Computed values

## rhombohedral BiLuO3(11-20) in R3c, slab thickness = 5.9 Å
r2SCAN results
valence band maximum below the vacuum level: 5.40 eV

## tetragonal Ni2PtCoFe2(110) in P4mm, slab thickness = 7.3 Å
PBEsol results
density of states N(E) averaged over approximately E_F ± 0.2 eV: 1.089 states/eV per atom
spin polarization around the Fermi energy: -63.44 %
maximum local spin moment: 2.994 Bohr magnetons

## InPdTi, thin film exposing the (10-10) face, thickness ≈ 8 Å, Zn substituted for the outermost In
HSE06 results
vacuum work function: 4.73 eV

## orthorhombic Bi2OSF2 in Pmc21
HSE06 results
calculated min. direct gap: 3.347 eV
directionally averaged hole effective mass (harmonic mean): 1.232 mₑ

## orthorhombic ZrIBr2 in Cmcm
r2SCAN results
remark: doubtful: the cells may differ in a second way, such as a distortion that only some of them made, so their differences needn't come from the stated change
density of states N(E) averaged over approximately E_F ± 0.4 eV: 0.523 states/eV per atom

## V2TiO5 in Cmcm, (010) surface, 9.6 Å film
HSE06 results
maximum local spin moment: 1.623 Bohr magnetons

## MgZn6S3Te4 in Cm, As substituting for Te (site 3 of 4), 1 in 12
r2SCAN results
remark: doubtful
total spin moment m_s of the cell: 0.250 Bohr magnetons
maximum local spin moment: 0.052 Bohr magnetons

## monoclinic In6AuNi2Pd in Pm
r2SCAN results
formation energy: -0.28 eV per atom

## monoclinic TiK2Br4I2 in C2/m, Nb_Ti, site fraction 1/4
HSE06 results
calculated highest occupied to lowest unoccupied eigenvalue gap: 1.507 eV
total spin moment m_s of the cell: 1 Bohr magnetons
maximum local spin moment: 0.772 Bohr magnetons

## tetragonal Al6Cu2Ru3Co in I4mm
PBEsol results
remark: doubtful
Ru2CuAl3–Co2CuAl3 mixing energy (P4/mmm endmembers as reference): 11.01 meV per atom

## alpha-NaSbS2(001), slab thickness = 14.2 Å
r2SCAN results
CBM depth below vacuum: 3.85 eV

## In2PAs in Pmn21, (100) surface, 6.3 Å film
r2SCAN results
CBM depth below vacuum: 4.43 eV

## Mg2CdZnTe4 in R3m, (11-20) surface, 11.2 Å film
r2SCAN results
valence band maximum below the vacuum level: 5.74 eV

## tetragonal Ga4Rh5Mo(101) in P4/mmm, slab thickness = 11.3 Å
r2SCAN results
mean nearest-neighbor separation: 2.524 Å
separation of the film's two opposite outermost atomic planes: 11.09 Å
separation of the closest pair of atoms: 2.441 Å

## orthorhombic Hg3MgTe4 in Pmn21, neutral Va_Te (site 2 of 3), 32 atoms/cell
HSE06 results
mean radial shift ⟨Δr⟩ of the defect's first neighbours (negative if inward): -0.030 Å
maximum host-atom displacement: 0.924 Å

## beta-PbO2(110), slab thickness = 3.5 Å
r2SCAN results
specific surface energy: 1.16 J/m2

## hexagonal Sc2SbBi in P63/mmc, Ti_Sc, site fraction 1/16
r2SCAN results
density of states N(E) averaged over approximately E_F ± 0.4 eV: 0.334 states/eV per atom

## tetragonal In5NiPd4(101) in P4/mmm, slab thickness = 12.6 Å
PET-OMat-S (machine-learned potential) results
specific surface energy: 1.02 J/m2

## hexagonal Ga5PtSc3(10-10) in P-62m, slab thickness = 22.9 Å
HSEsol results
vacuum work function: 3.87 eV

## cubic AlCuIrHf in F-43m, Zr_Hf, site fraction 1/8
r2SCAN results
density of states N(E) averaged over approximately E_F ± 0.4 eV: 0.539 states/eV per atom

## triclinic LiCl2(100) in P-1, slab thickness = 7.0 Å
HSE06 results
calculated band gap: 4.46 eV

## hexagonal Zr7Hf2 in P-62m, Ta_Zr (11-fold site), site fraction 1/21
HISS results
density of states N(E) averaged over approximately E_F ± 0.4 eV: 0.771 states/eV per atom

## ScAl4As3Se3 in Pmm2
r2SCAN results
B_0: 47 GPa

## Hf2NbC3 in I4/mmm, neutral Nb-on-Hf antisite, 30-atom cell, from the pure elements
PET-MAD-S 1.6 (machine-learned potential) results
formation energy E_f: 0.83 eV